formula  symmetry  case  experiment  method  remark  formation energy from the elements [eV/atom]
AsBGaN  Pmn21, #31  -  -  MACE-MPA-0 (machine-learned potential)  -  -0.2
c-boron monophosphide  -  -  formation enthalpy -27.6 kcal/mol (cubic, 298 K)  MACE-MPA-0 (machine-learned potential)  -  -0.4
Ga-jadeite (GaNaO6Si2)  -  -  -  MACE-MPA-0 (machine-learned potential)  -  -2.6
CHfMoN  P3m1, #156  -  -  LDA  -  -0.9
YSc3Cu4  Im-3m  -  -  GGA-PBEsol  -  -0.2
Ge2SSe3Sn2  Pm, #6  ultrathin sheet, 1 ML  -  rev-vdW-DF2  -  -0.3
B3InN4  P-43m, #215  -  -  PET-MAD-S 1.6 (machine-learned potential)  -  -0.3
O4SiSn  Cmmm, #65  -  -  GGA-PBEsol  -  -2.1
Ga3AlAs2P2  Cm  -  -  GGA-PBEsol  -  -0.4
Al2N5Sc3  Immm, #71  -  -  PET-MAD-S 1.6 (machine-learned potential)  -  -1.9
HfSTe  P3m1, #156  ultrathin sheet, 1 ML  -  rev-vdW-DF2  -  -1.3
AlAsGaIn2Sb3  Amm2, #38  -  -  GGA-PBEsol  -  -0.1
SSeTi  P63mc, #186  ultrathin sheet, 1 ML  -  PET-OMAD-S (machine-learned potential)  doubtful: it includes the strain energy of another functional's geometry  -1.2
Al4NiRu  R-3m, #166  -  -  LDA  doubtful: it includes the strain energy of another functional's geometry  -0.4
alpha-tin(II) oxide  -  ultrathin sheet, 1 ML  -  optB88-vdW  -  -1.3
N5TiZr4  R-3m, #166  -  -  MACE-MPA-0 (machine-learned potential)  -  -1.7